Computed values

formula, symmetry, system, method, result, measured
orthorhombic PtMg2Y, No. 63, -, revTPSS, D_calc 6.40 g cm⁻³; N(EF) 0.57 per eV per atom, -
monoclinic TaOI2Cl, No. 12, -, r²SCAN+rVV10, D_calc 5.74 g cm⁻³; cohesive energy 4.61 eV/atom, -
Cu2Ni2O5, P-3m1, -, r²SCAN+U, D_calc 6.19 g cm⁻³; formation energy ΔEcp relative to the most competing phases 123 meV atom⁻¹, -
orthorhombic Mn8Pr4GeSi3C4, No. 25, -, r2SCAN, D_calc 6.31 g cm⁻³; formation energy ΔEcp relative to the most competing phases 22 meV atom⁻¹; N(EF) 0.32 per eV per atom, -
monoclinic Zr3DyN2, No. 10, -, r2SCAN, D_calc 7.57 g cm⁻³; formation energy ΔEcp relative to the most competing phases 53 meV atom⁻¹; N(EF) 0.40 per eV per atom, -
GeSbBr8, R-3m, -, r²SCAN+rVV10, D_calc 3.88 g cm⁻³; formation energy ΔEcp relative to the most competing phases 46 meV atom⁻¹; cohesive energy 2.43 eV/atom, -
rhombohedral Ga2MgGeO6, No. 166, -, r2SCAN, D_calc 5.20 g cm⁻³; formation energy ΔEcp relative to the most competing phases 188 meV atom⁻¹; cohesive energy 4.86 eV/atom, -
monoclinic HfMnCu2S4, No. 7, -, r²SCAN+rVV10, D_calc 5.48 g cm⁻³; formation energy ΔEcp relative to the most competing phases 38 meV atom⁻¹; cohesive energy 4.84 eV/atom, -
orthorhombic Al4PtGe5, No. 51, -, r2SCAN, D_calc 5.33 g cm⁻³; formation energy ΔEcp relative to the most competing phases 19 meV atom⁻¹; cohesive energy 4.23 eV/atom; N(EF) 0.22 per eV per atom, -
tetragonal Ir5TiSc2B2, No. 127, -, r2SCAN, D_calc 13.67 g cm⁻³; formation energy ΔEcp relative to the most competing phases -30 meV atom⁻¹; cohesive energy 7.05 eV/atom; N(EF) 0.24 per eV per atom, -
monoclinic IrAlSr2S5, No. 13, -, r2SCAN, D_calc 4.26 g cm⁻³; formation energy ΔEcp relative to the most competing phases 79 meV atom⁻¹; cohesive energy 4.77 eV/atom, -
rhombohedral AuPt2Pd, No. 166, -, r2SCAN, D_calc 18.31 g cm⁻³; formation energy ΔEcp relative to the most competing phases 36 meV atom⁻¹; cohesive energy 4.74 eV/atom; N(EF) 1.21 per eV per atom, -
orthorhombic AlPd2Sc, No. 62, -, r2SCAN, D_calc 7.06 g cm⁻³; formation energy ΔEcp relative to the most competing phases 89 meV atom⁻¹; cohesive energy 4.83 eV/atom; N(EF) 0.59 per eV per atom, -
monoclinic SnAlInO4, No. 14, -, r²SCAN+rVV10, D_calc 5.99 g cm⁻³; formation energy ΔEcp relative to the most competing phases 106 meV atom⁻¹; cohesive energy 5.23 eV/atom, -
monoclinic Cr2Si, No. 12, -, r2SCAN, D_calc 6.15 g cm⁻³; formation energy ΔEcp relative to the most competing phases 63 meV atom⁻¹; cohesive energy 4.02 eV/atom; N(EF) 0.62 per eV per atom, -
monoclinic SbAs, No. 12, -, r²SCAN+D4, D_calc 5.91 g cm⁻³; formation energy ΔEcp relative to the most competing phases 25 meV atom⁻¹; N(EF) 0.04 per eV per atom, "SbAs (hexagonal, R-3m): density 6 g/cm³ (298 K)"
tetragonal AlInLi2Te4, No. 82, -, r²SCAN+rVV10, D_calc 4.44 g cm⁻³; formation energy ΔEcp relative to the most competing phases -1 meV atom⁻¹; cohesive energy 3.24 eV/atom, -
triclinic In2NiO5, No. 2, -, r²SCAN+U, D_calc 6.53 g cm⁻³; formation energy ΔEcp relative to the most competing phases 84 meV atom⁻¹, -
La2Fe4AlSi3, Amm2, no spin, r2SCAN, D_calc 6.10 g cm⁻³; cohesive energy 4.69 eV/atom; N(EF) 0.638 per eV per atom, -
Sc3In2N5, I4/mmm, -, r2SCAN, D_calc 6.07 g cm⁻³; formation energy ΔEcp relative to the most competing phases 92 meV atom⁻¹; cohesive energy 5.34 eV/atom, -
monoclinic V5Si3, No. 12, -, r2SCAN, D_calc 5.39 g cm⁻³; formation energy ΔEcp relative to the most competing phases 49 meV atom⁻¹; cohesive energy 5.24 eV/atom; N(EF) 0.59 per eV per atom, V5Si3 (I4/mcm): density 5.32 g/cm³
monoclinic VNa3H6, No. 14, -, r²SCAN+rVV10, D_calc 1.81 g cm⁻³; formation energy ΔEcp relative to the most competing phases 67 meV atom⁻¹; cohesive energy 2.44 eV/atom, -
orthorhombic NbAg2O3, No. 28, -, r2SCAN, D_calc 6.73 g cm⁻³; formation energy ΔEcp relative to the most competing phases 47 meV atom⁻¹; cohesive energy 5.15 eV/atom; N(EF) 0.06 per eV per atom, -
Ca2Ga(CN2)2N, Pmn21, -, r2SCAN, D_calc 3.08 g cm⁻³; formation energy ΔEcp relative to the most competing phases 115 meV atom⁻¹; cohesive energy 5.45 eV/atom, -
orthorhombic MoGaTe2, No. 65, -, r²SCAN+rVV10, D_calc 6.57 g cm⁻³; formation energy ΔEcp relative to the most competing phases 416 meV atom⁻¹; cohesive energy 3.44 eV/atom; N(EF) 0.52 per eV per atom, -
LaY2GaO6, Cc, -, r2SCAN, D_calc 5.69 g cm⁻³; formation energy ΔEcp relative to the most competing phases 27 meV atom⁻¹; cohesive energy 6.61 eV/atom, -
triclinic BiTeS4, No. 1, -, r²SCAN+rVV10, D_calc 4.62 g cm⁻³; formation energy ΔEcp relative to the most competing phases 55 meV atom⁻¹; cohesive energy 3.03 eV/atom, -
YAg2ScO4, P21/m, -, r2SCAN, D_calc 5.68 g cm⁻³; formation energy ΔEcp relative to the most competing phases 19 meV atom⁻¹; cohesive energy 5.63 eV/atom, -
rhombohedral GeSb2S4, No. 166, -, r²SCAN+rVV10, D_calc 4.59 g cm⁻³; formation energy ΔEcp relative to the most competing phases 95 meV atom⁻¹; cohesive energy 3.36 eV/atom, -
monoclinic Cu2WScC, No. 12, -, r2SCAN, D_calc 9.25 g cm⁻³; formation energy ΔEcp relative to the most competing phases 82 meV atom⁻¹; cohesive energy 5.70 eV/atom; N(EF) 0.37 per eV per atom, -
triclinic V4Fe2NiB7N7Br6Cl8, No. 1, -, r²SCAN+rVV10, D_calc 3.56 g cm⁻³; formation energy ΔEcp relative to the most competing phases 32 meV atom⁻¹; cohesive energy 5.08 eV/atom, -
FeCoAs2, Cm, -, r2SCAN, D_calc 6.42 g cm⁻³; formation energy ΔEcp relative to the most competing phases 350 meV atom⁻¹; cohesive energy 3.67 eV/atom; N(EF) 0.47 per eV per atom, -